Calculated properties

According to PBEsol, HgGePAs (space group Cc) has an arithmetic mean of the Voigt and Reuss shear moduli of 32.51 GPa, an aggregate Young's modulus Y (VRH) of 84.05 GPa, a highest zone-center phonon frequency of the computed cell of 363.5 cm-1, an isotropic Poisson ratio (VRH) of 0.293, a speed of sound (longitudinal, polycrystalline) of 4.089 km/s and a polycrystalline transverse sound velocity of 2.214 km/s.

According to PBEsol, the (10-10) Sc<sub>3</sub>PtZn<sub>3</sub>Si<sub>2</sub> surface (space group P-62m) (11.3 Å thin film) has an electronic density of states near the Fermi level (within about 0.2 eV) of 0.448 states/eV per atom.

According to r2SCAN, the (11-20) MoPd<sub>3</sub> surface (space group R-3m) (4.1 Å thin film) has an electronic density of states near the Fermi level (within about 0.2 eV) of 1.253 states/eV per atom.

According to HSE06, TiAl3 (space group I4/mmm) has an electronic density of states near the Fermi level (within about 0.4 eV) of 0.275 states/eV per atom.

According to LDA, Mo<sub>2</sub>Co<sub>3</sub>Si<sub>4</sub> (space group Imm2) (remark: doubtful: it includes the strain energy of another functional's geometry) has a formation enthalpy of -0.45 eV/atom.

At the PBEsol level, the (10-11) surface of La2Pd6In (space group P-3m1) (11.6 Å film) shows an electronic density of states near the Fermi level (within about 0.2 eV) of 0.305 states/eV per atom.

At the HSE12s level, the (100) Ba<sub>4</sub>BiI<sub>5</sub> surface (space group Immm) (10.3 Å thin film) shows a theoretical band-gap energy of 1.31 eV.

According to r2SCAN, a neutral In vacancy (site 2 of 2) in In2NAs (space group Pmc21) (32-atom cell) has a max. displacement of host atoms of 0.631 Å.

According to PBEsol, the point defect V<sub>O</sub><sup>0</sup> (site 2 of 2) in BaZnO<sub>2</sub> (barium zincate) (space group Cmcm) (32-atom simulation cell, with respect to the elemental phases) has a formation enthalpy of 4.49 eV.

According to r2SCAN+D3(BJ)+SOC, KPtF<sub>6</sub> (potassium hexafluoroplatinate(V)) (space group R-3m) (remark: doubtful: the average over energy may be far from the value at the Fermi level itself, and can even change the other way) has an electronic density of states near the Fermi level (within about 0.2 eV) of 0.700 states/eV per atom.

According to r2SCAN, In2GaP3 (space group P-4m2) has a cell volume per atom of 23.8 A^3/atom.

According to OFR2, a slab model of the (010) surface of PdZn<sub>5</sub> (approximately 12 Å thick, with In on the outermost Zn sites) has an electronic density of states near the Fermi level (within about 0.2 eV) of 0.285 states/eV per atom.

According to PBE0, a neutral N vacancy in Ga3NAs2 (space group Pmm2) (24-atom cell) (remark: doubtful) has a net magnetic moment of the simulation cell (spin only) of 0.000 μ_B and a largest atomic spin magnetic moment of 0.000 μ_B.

According to r2SCAN+rVV10+SOC, the point defect Zr<sub>Ta</sub> in TaP (tantalum phosphide) (space group I4<sub>1</sub>md) (1 out of 18) has a substitution energy E<sub>sub</sub> of -0.46 eV.

According to r2SCAN+D3(BJ), the (001) SrSnF<sub>6</sub> surface (space group Fm-3m) (17.5 Å thin film) has a theoretical band-gap energy of 6.08 eV.

According to r2SCAN, Ag9Zn2Ga (space group P4/mmm) (remark: doubtful: the k-mesh, or the interpolation on it, may be too coarse) has a lattice parameter a of 4.036 Å and a c-axis length of 12.25 Å.